Simulation summary

| Compound | Space group | Case | Method | Result |
|---|---|---|---|---|
| LaRhPdSn2 | P21/m | (11-2) surface | r²SCAN | work function Φ 4.00 eV |
| Tc₄C (101̄7) | No. 166 | - | r²SCAN | surface energy per unit area 2.61 J/m^2 |
| L12 YIn₃ (211) | - | - | r²SCAN | work function Φ 3.80 eV |
| Fe₂NiH | No. 107 | - | r²SCAN | magnetic moment 1.51 μB/atom |
| NaSrCaGeN₃ (111̄) | No. 12 | - | r²SCAN | surface energy per unit area 0.89 J/m^2 |
| BeB₂C₂ | No. 60 | - | r²SCAN | ρ_calc 2.17 g/cm3; formation energy ΔEcp relative to the most competing phases 114 meV atom⁻¹; atomisation energy per atom 6.33 eV per atom |
| YIn₁₁N₁₂ (100) | No. 26 | - | r2SCAN+rVV10 | surface energy per unit area 1.66 J/m^2 |
| ErHg₃ | No. 194 | - | r²SCAN | electrical resistivity at 300 K 24.8 μΩ-cm |